DFT results

compound	space group	system	functional	electron work function [eV]
PtNiGeSi	P4mm, No. 99	(1 1 0)-oriented surface, 4.8-Å-thick slab	LDA	5.1